We ran r2SCAN on HSE06 geometries on Hf on Al's site next to a vacancy of Al in wurtzite AlN (space group P63mc) (charge -1, spin 1/2, about C1 symmetry) and found that its net spin on all the Al atoms is 0.01 electrons, its net spin on all the Hf atoms is 0.00 electrons and its net spin on all the N atoms is 0.99 electrons.
We ran PBEsol on HSE06 geometries on an Al–Ti defect pair (Al_Ga–Ti_Ga) in monoclinic Ga2O3 (0 charge state, spin-1/2, at Ga sites with 6 and 6 O neighbors at average distances of 2.00 and 2.00 Å respectively, near-C1 symmetry) and found that its net spin on all the Al atoms is 0.01 electrons, its net spin on all the Ga atoms is 0.12 electrons, its net spin on all the O atoms is 0.20 electrons and its net spin on all the Ti atoms is 0.68 electrons.
When Re on the Al site in alpha-Al2O3 (q = +1, S = 3/2, approximately C3 symmetry) is calculated with HSE06, the net spin on all the Al atoms is 0.06 electrons, the net spin on all the O atoms is 0.68 electrons and the net spin on all the Re atoms is 2.27 electrons.
We ran HSE06 on an Al–Si defect pair (Al_Si–Si_Hf) in zircon-type HfSiO4 (q = 0, S = 1/2, approximately C1 symmetry) (remark: a lower, rearranged state exists) and found that its net spin on all the Al atoms is 0.00 electrons, its net spin on all the Hf atoms is 0.00 electrons, its net spin on all the O atoms is 1.02 electrons and its net spin on all the Si atoms is -0.01 electrons.
When Al on the Si site next to vanadium on the Si site in 4H-SiC (polytype: 4H, defect charge: -1, total spin: 1/2, sites: hexagonal Si and quasi-cubic Si, approx. defect point group: Cs) is calculated with PBEsol on HSE06 geometries, the net spin on all the Al atoms is 0.00 electrons, the net spin on all the C atoms is -0.01 electrons, the net spin on all the Si atoms is 0.10 electrons and the net spin on all the V atoms is 0.91 electrons.
We ran DD-PBE0 on HSE06 geometries on an Al–Be defect pair (Al_B–Be_B) in h-BN (charge 0, S = 1/2, close to C1 site symmetry, experimental lattice parameters) and found that its net spin on all the Al atoms is 0.01 electrons, its net spin on all the B atoms is 0.01 electrons, its net spin on all the Be atoms is 0.01 electrons and its net spin on all the N atoms is 0.97 electrons.